hexagonal Y3RhGa5 (P-62m) by r²SCAN => EFG Vzz (Y) -3.95 ×10²¹ V/m², asymmetry parameter of the electric field gradient at Y 0.50, EFG Vzz (Rh) -0.85 ×10²¹ V/m², asymmetry parameter of the electric field gradient at Rh 0.00
LiTlBe2Cl6 (C2/c) by r2SCAN+rVV10 => EFG Vzz (Be) -0.37 ×10²¹ V/m², asymmetry parameter of the electric field gradient at Be 0.82, magnitude of CQ(Be) 0.470 MHz, highest zero-field quadrupole resonance frequency of the Be nuclei 0.260 MHz